First-principles data

MACE-MPA-0 (machine-learned potential) run on YNi₄As₂ in P4₂/mnm, (001) face, slab thickness = 7.5 Å finished: surface formation energy = 1.45 J m⁻²
optPBE-vdW run on CdSnWO₆ in P4₂nm finished: calculated largest gap near EF = 1.933 eV, calculated E_LUMO − E_HOMO = 1.933 eV
r2SCAN+SOC run on Pt₃Ag₅ in P4/mmm, Mg atom occupying an Ag lattice site (Mg_Ag) (site 2 of 3), 1 in every 20 substituted finished: density of states within about 0.4 eV of the Fermi energy = 0.641 states/eV per atom
PBEsol run on ilmenite-type NiTiO₃, Bi atom occupying a Ti lattice site (Bi_Ti), 7.14% Bi doping (remark: not the ground state) finished: lattice constant a = 5.042 Å, unit cell dimension c = 13.57 Å, mean distance between the dopant and its 6 nearest neighbours = 2.249 Å, change in cell volume per atom = 1.675 %
DD-RSH-CAM run on Sr₄P₂ClBr in P2/m finished: calculated largest gap near EF = 2.809 eV, calculated E_LUMO − E_HOMO = 2.809 eV
PBEsol run on YAgSe₂ in P2/m finished: bulk modulus K = 52 GPa
rVV10 run on 6R-TaSe₂, Cd atom occupying a Ta lattice site (Cd_Ta) (site 1 of 2), 1 in every 8 substituted (remark: doubtful: the cell isn't fully relaxed) finished: density of states within about 0.4 eV of the Fermi energy = 0.536 states/eV per atom
TPSSh run on Sn₂WMo₂S₁₀ in P1, neutral S on the Mo site (S_Mo), supercell size: 30 atoms (remark: doubtful) finished: calculated largest gap near EF = 0.207 eV, calculated E_LUMO − E_HOMO = 0.207 eV